Simulation summary

a-InGaZnO₄ (low density, 5.24 g/cc), O atom (bonded to 2 In and 2 Zn; 2.97 Å from the defect) at an O vacancy holding one H (charge +1; as H on metal; the missing O was bonded to 2 In and 1 Ga; nearest metals In at 2.0 Å, Ga at 2.0 Å, In at 2.1 Å, Ga at 3.0 Å and In at 3.5 Å) by LAK on r2SCAN geometries (remark: such values missed their lab check; a learned potential made the glass) -> ¹⁷O quadrupolar coupling constant C_Q 2.81 MHz
amorphous GaZnO_x (Ga/Zn = 1/2), O atom (bonded to 4 Zn at 1.93 to 2.08 Å), pristine structure from quench run 1 by LAK on r2SCAN geometries (remark: such values missed their lab check; a learned potential made the glass; the sign means little, as η is near 1) -> ¹⁷O quadrupolar coupling constant C_Q 1.94 MHz
amorphous In-Ga-Zn oxide (In:Ga:Zn = 2:1:1), O atom (bonded to 2 In and 1 Ga; 3.67 Å from the defect) at interstitial H (charge +1; as a hydroxyl; nearest metals In at 2.6 Å, In at 2.8 Å, In at 2.8 Å, In at 3.0 Å and Ga at 3.1 Å) by HSE06 on r2SCAN geometries (remark: such values missed their lab check; a learned potential made the glass) -> ¹⁷O quadrupolar coupling constant C_Q 4.56 MHz
amorphous In-Ga-Zn oxide (In:Ga:Zn = 1:3:2), O atom (bonded to 1 In, 1 Ga and 1 Zn; 3.77 Å from the defect) at an O vacancy (charge 0; the missing O was bonded to 2 In, 1 Ga and 1 Zn; nearest metals In at 1.8 Å, In at 1.9 Å, Ga at 2.2 Å, Zn at 2.5 Å and Ga at 3.6 Å) by r2SCAN (remark: such values missed their lab check; a learned potential made the glass) -> ¹⁷O quadrupolar coupling constant C_Q 5.33 MHz, EFG asymmetry parameter η 0.33